First-principles data

Crystal; Case; Functional; Remark; Energy change from the stoichiometric interface (relative to O2 at 0 K, uncorrected) [eV per O added]
MFM capacitor at 0 V (ferroelectric: Pca21 Hf₀.₅Zr₀.₅O₂ (111), both electrodes: Pt (111)); 6 cation planes thick, ordered alloy, fcc Pt strained to fit the film, abrupt single-domain model, polarization counted from cubic fluorite, with 1 O added for each outermost cation at its top interface, polarized away from the top interface; r2SCAN+rVV10; "not checked against measurements; an electrode reconstructed; an energy is sensitive to the k-mesh; an electrode reconstructed in the reference capacitor; includes any change in the interface's reconstruction"; -0.65
a shorted capacitor of polar (Pca21) Hf0.5Zr0.5O2 (001) between Si-ended CoSi2(001) electrodes; 8 cation planes thick, ordered alloy, fluorite-type CoSi2 strained to fit the film, abrupt single-domain model, polarization counted from cubic fluorite, with 1 O added for each outermost cation at its top interface, polarized toward the top interface; r2SCAN+rVV10; "not checked against measurements; the electrode is strained by up to 5.1%; an electrode reconstructed; includes any change in the interface's reconstruction"; -4.56